Computed values

Sn$_2$Au$_8$SiGeSb$_4$ (#12); GGA-PBEsol; formation energy: -0.03 eV/atom